HSE06@PBE gives Hf2SrPbO6 (space group P4/mmm) (keeping the BaSrHf2O6 lattice) a computed electronic band gap of 4.6 eV.